r²SCAN gives an In atom (bonded to 5 O; 2.49 Å from the defect) at an O vacancy (charge +2; the missing O was bonded to 3 In; nearest metals In at 2.3 Å, In at 2.5 Å, In at 2.7 Å, Ga at 3.2 Å and Ga at 3.6 Å) in underdense amorphous InGaZnO₄ of density 4.75 g/cm³ (remark: such values missed their lab check, which had only other elements; a learned potential made the glass) a ¹¹⁵In quadrupolar coupling constant C_Q of -226 MHz and a η (EFG) of 0.84.